Calculated properties

Task: estimate the PBE+D4 result for ordered Mg$_{0.2}$Zn$_{0.8}$S (space group R3m).
Answer: hole mass (harmonic mean over directions) 0.460 m_e

Task: estimate the LAK result for LiCu2VS4 (space group P-42m) (remark: doubtful).
Answer: hole mass (harmonic mean over directions) 0.926 m_e

Task: estimate the r²SCAN+D4 result for LiBiO$_{3}$ (space group R$\bar{3}$).
Answer: hole mass (harmonic mean over directions) 2.704 m_e

Q: What does DFT (PBEsol) give for Na4 O8 S1 Se1 (space group F222) (remark: doubtful)?
A: The hole mass (harmonic mean over directions) is 5.077 m_e.

Task: estimate the r²SCAN+D3(BJ) result for ordered Sn$_{0.5}$Ge$_{0.25}$Si$_{0.25}$ (space group R3m) (remark: doubtful: the gap is so narrow that the bands may be inverted).
Answer: hole mass (harmonic mean over directions) 0.045 m_e

Task: estimate the DFT (PBE) result for ZrSiC$_{2}$ (space group R3m).
Answer: hole mass (harmonic mean over directions) 0.737 m_e

Q: What does vdW-DF-cx give for Sc$_{3}$Al$_{2}$InN$_{6}$ (space group Cm)?
A: The hole mass (harmonic mean over directions) is 0.583 m_e.

Task: estimate the PBE+D3(BJ) result for Ca$_{3}$AsPO$_{8}$ (space group R3m) (remark: doubtful).
Answer: hole mass (harmonic mean over directions) 2.418 m_e

Q: What does DFT (PBE) give for La4Hf3TiO14 (space group R-3m)?
A: The hole mass (harmonic mean over directions) is 0.713 m_e and the energy of mixing from La2Ti2O7 and La2Hf2O7 in the Fd-3m structure is 2.619 meV/atom.

Q: What does r²SCAN+D3(BJ) give for GaS (space group P6$_{3}$mc)?
A: The hole mass (harmonic mean over directions) is 0.484 m_e.

Q: What does r²SCAN+D3(BJ)-ATM give for K$_{2}$La$_{2}$Zr$_{3}$SnO$_{12}$ (space group I4mm) (remark: doubtful)?
A: The hole mass (harmonic mean over directions) is 1.380 m_e.

Task: estimate the r2SCAN meta-GGA result for InAlO$_{3}$ (space group R3m) (remark: doubtful).
Answer: hole mass (harmonic mean over directions) 1.540 m_e

Task: estimate the optB88-vdW result for a two-dimensional structure of ordered Hf$_{0.5}$Zr$_{0.5}$SnS$_{4}$ (space group Pm) (1-layer slab).
Answer: hole mass (harmonic mean over directions) 0.375 m_e

Task: estimate the DFT-LDA result for a two-dimensional structure of MoSeTe (space group P$\bar{3}$m1) (3-layer).
Answer: hole mass (harmonic mean over directions) 0.798 m_e

Q: What does DFT-LDA give for a two-dimensional structure of InSe (space group R3m) (1-layer slab)?
A: The hole mass (harmonic mean over directions) is 4.059 m_e.

Q: What does PW91 give for Al6AsP2Sb3 (space group P31m) (remark: doubtful: the gap is so narrow that the bands may be inverted)?
A: The hole mass (harmonic mean over directions) is 0.246 m_e.